- clean Al(111), surface Al atom (bonded to 9 Al, and to W of the adsorbate; level with the adsorbate-free surface's top heavy atom) beside intact adsorbed WF6, at a coverage of 0.91/nm²: r2SCAN ΔSCF on r2SCAN+rVV10 geometries (remark: its lab check passed, but had no case like this; partly dissociated, with a bond stretched by over 18%; at best metastable, as a reacted form is lower) core-level Al 2p3/2 binding energy (from the Fermi level, calibrated to one measured line) 72.27 eV, core-level Al 2p3/2 binding-energy shift (relative to the substrate's own line) -0.38 eV, initial-state part of the Al 2p3/2 shift (relative to the substrate's own line) -0.38 eV, final-state (screening) part of the Al 2p3/2 shift (relative to the substrate's own line) 0.00 eV
- AlN(10-10), with one NH2 on each top Al and one H on each top N, Al atom (in C3H10AlN2O; bonded to O and N, and to 3 N of the surface) of the adsorbed product of the step N-AlMe(OiPr)* + N2H4 → N-Al(OiPr)(NHNH2)* + CH4 (earlier: AlMe2(OiPr) monomer binds at N-H and loses Me as CH4), coverage 1.08 per nm²: r2SCAN ΔSCF on r2SCAN+rVV10 geometries (remark: its lab check passed, but had no case like this; its calibration, in a metal, may not carry over; the product may have lower forms) core-level Al 2p3/2 binding energy (from the vacuum level of the adsorbate-free surface, calibrated to one measured line) 77.67 eV
- hydroxylated m-HfO$_2$($\bar{1}$11) slab with 2.3 singly coordinated and 2.3 bridge-bonded OH groups per nm² of surface, Al atom (bonded to 3 N, and to O of the surface) of intact adsorbed Al(NMe2)3, at a coverage of 0.76/nm²: PBEsol ΔSCF on r2SCAN+rVV10 geometries (remark: its lab check passed, but had no case like this; its calibration, in a metal, may not carry over) core-level Al 2p3/2 binding energy (from the vacuum level of the adsorbate-free surface, calibrated to one measured line) 78.14 eV
- pristine α-Al$_2$O$_3$(0001), surface Al atom (bonded to 3 O, and to Cl of the adsorbate; 0.3 Å above the adsorbate-free surface's top heavy atom; one of 3 alike) beside intact adsorbed InCl3, at a coverage of 0.73/nm²: r2SCAN ΔSCF on r2SCAN+rVV10 geometries (remark: its lab check passed, but had no case like this; its calibration, in a metal, may not carry over) core-level Al 2p3/2 binding energy (from the vacuum level of the adsorbate-free surface, calibrated to one measured line) 79.08 eV
- pristine β-Ga$_2$O$_3$(010), Al atom (in C4H10AlO; bonded to C and O, and to 3 O of the surface) of reacted AlMe2(OiPr) (split into C4H10AlO (on Ga and O) and CH3 (on Ga)), at a coverage of 0.73/nm²: r2SCAN ΔSCF on r2SCAN+rVV10 geometries (remark: its lab check passed, but had no case like this; the surface is metastable, as it has a lower form; its calibration, in a metal, may not carry over; other products may be lower) core-level Al 2p3/2 binding energy (from the vacuum level of the adsorbate-free surface, calibrated to one measured line) 79.08 eV
- a-Ta$_2$O$_5$ (4.7 OH/nm²), Al atom (in AlCl2; bonded to 2 Cl, and to 3 O of the surface) of the adsorbed product of the step O-H* + AlCl3 → O-AlCl2* + HCl, at a coverage of 0.79/nm²: PBEsol ΔSCF on r2SCAN+rVV10 geometries (remark: its lab check passed, but had no case like this; one small patch, and a learned potential made the glass; the surface is metastable, as it has a lower form; its calibration, in a metal, may not carry over; the product may have lower forms) core-level Al 2p3/2 binding energy (from the vacuum level of the adsorbate-free surface, calibrated to one measured line) 78.93 eV